Computed values

According to DFT (PBEsol), WO3 (Pm-3m) (-4.5% uniaxial strain along [001]) (remark: doubtful) has an effective mass of electrons of 0.23 mₑ. Experiment gives unstrained WO3 (P21/c) an electron mass of 0.9 m_e (298 K, approximate value).
According to DFT (PBEsol), the tungsten molybdenum oxide WMoO₆ (P4cc, #103) ((001) plane strained biaxially by +0.5%) (remark: doubtful: the result may have an error that comes from the set-up or the analysis) has an effective mass of electrons of 0.24 mₑ.
At the r2SCAN+rVV10 level, Na₂KSbI₆ (P4/m, #83) shows an effective mass of electrons of 0.13 mₑ.
According to revTPSS, AgF2H (R-3m) has an effective mass of electrons of 0.56 mₑ.